Crystal	Case	Theory	Remark	log10(rate/s⁻¹) per free site from the gas at 1 Torr, 400 °C	log10(rate/s⁻¹) per free site from the gas at 1 Torr, 600 °C	log10(rate/s⁻¹) per free site from the gas at 1 Torr, 800 °C	log10(rate/s⁻¹) per free site from the gas at 1 Torr, 1000 °C
Cl/Si(001)-(2×1)	reaction PH3(g) + Cl* → PH2* + HCl(g) (exchange with a surface group; the two bonds swap partners) at a surface Si atom, A = 2.36 nm² per surface cell	transition-state theory on ωB97M-V//r2SCAN+rVV10	not checked against measurements	-5.3	-3.5	-2.3	-1.5